Q: What does HSE06+D3 give for potassium phosphide in No. 194?
A: The volume is 32.1 Å³ per atom.

Q: What does DFT (r2SCAN) give for a (100)-oriented surface of Sr₁₆MnGe₁₅O₄₈ in No. 225?
A: The surface energy is 1.25 J m-2.

Task: estimate the r2SCAN+rVV10 result for CaNi2P2 in I4/mmm.
Answer: E_f -0.94 eV/atom

Q: What does DFT (r2SCAN) give for a (112)-oriented surface of Ta₄W₂Mo₃ in No. 139?
A: The surface energy is 3.19 J m-2.

Q: What does r2SCAN+rVV10 give for CsMo₆Te₇ in No. 148?
A: The magnetic moment is 0.00 Bohr magnetons per atom.

Q: What does DFT (r2SCAN) give for GdPt₃ in No. 221?
A: The ρ_calc is 17.64 g/cc, the E_hull (compound itself excluded from the hull) is -24 meV atom⁻¹, the atomization energy per atom is 6.27 eV/atom and the density of states at the Fermi level is 0.69 per eV per atom.

Task: estimate the DFT (r2SCAN) result for NaBa₃PdO₆ in No. 167.
Answer: ρ_calc 6.04 g/cc, E_hull (compound itself excluded from the hull) -20 meV atom⁻¹, atomization energy per atom 4.63 eV/atom and density of states at the Fermi level 0.60 per eV per atom

In experiments on RbC8 (Fddd), the formation enthalpy is -47.8 kJ/mol.
Task: estimate the DFT (r2SCAN) result for rubidium graphite in No. 70.
Answer: E_f -0.06 eV/atom

Q: What does hybrid DFT (HSE06) give for Na₃GdI₂Br₄ in No. 14?
A: The calculated energy gap is 4.17 eV.

Task: estimate the hybrid DFT (HSE06) result for NiVF₆ in No. 148.
Answer: calculated Eg (direct) 3.37 eV

Q: What does DD-r2SCANH with spin-orbit coupling give for CsGaSe₂-mC16 in No. 15?
A: The difference between the lowest direct and fundamental band gaps (E_dir − Eg) in DD-r2SCANH is 0.10 eV.

Task: estimate the DFT (r2SCAN) result for a (0001)-oriented surface of Zr₅Al₂C₃ in No. 166.
Answer: F adsorption energy (r2SCAN) -3.369 eV

Q: What does hybrid DFT (HSE06) give for NaLaScNbO₆ in No. 12?
A: The E_f is -3.16 eV/atom.

Q: What does DFT (r2SCAN) give for ZnRuO₄ in No. 13?
A: The incompressibility is 162 GPa.

Q: What does r2SCAN+U give for FeMo₇(P₂O₇)₈ in No. 2?
A: The ρ_calc is 3.39 g/cc and the E_hull (compound itself excluded from the hull) is 8 meV atom⁻¹.

Task: estimate the BEEF-vdW, on RPBE's structures result for a (0001)-oriented surface of PtTe in No. 166.
Answer: O adsorption energy (BEEF-vdW) 1.91 eV, BEEF-vdW-computed energy of adsorption for OOH 4.09 eV and oxygen adsorption energy minus OOH adsorption energy calculated with the BEEF-vdW functional -2.17 eV